Simulation summary

When the reaction [C2H5S]* + HfCl4 → Cl* + [C2H5S]HfCl3 at a full inhibitor layer of ethanethiol (bound by EtSH + OH* → C2H5S* + H2O; 3.3 per nm²), less one molecule per cell, on amorphous HfO2 with 6.7 OH per nm² (1.19 nm² cell, gas at 10 Pa) is calculated with transition-state theory on ωB97M-V//r2SCAN+rVV10 (remark: not checked against measurements; in the adsorbed product the ligand only bridges to the surface; one patch of a glass that a learned potential made; with estimated vibrations), the Arrhenius activation energy of desorption of the gaseous product (250 °C) is 1.73 eV and the log10 of the rate constant of desorption of the gaseous product in s⁻¹ (250 °C) is 3.3. When the reaction C5H9O2* + H2 → tBuCOOH + H* at a full inhibitor layer of pivalic acid (bound by tBuCOOH + NH2* → C5H9O2* + NH3; 3.4 per nm²) on a-Si₃N₄ slab terminated by NH₂ (4.3 nm⁻²) and NH (4.3 nm⁻²) (1.16 nm² supercell, gas pressure 10 Pa) is calculated with transition-state theory on r2SCAN+rVV10 (remark: this method missed its lab check on layers' densities and losses; its edge-sharing tetrahedra may be unusually reactive; one patch of a glass that a learned potential made; the slab has a lower form), the Arrhenius activation energy of desorption of the gaseous product (250 °C) is 0.89 eV, the log10 of the prefactor of desorption of the gaseous product in s⁻¹ (250 °C) is 17.2 and the log10 of the rate constant of desorption of the gaseous product in s⁻¹ (250 °C) is 8.7.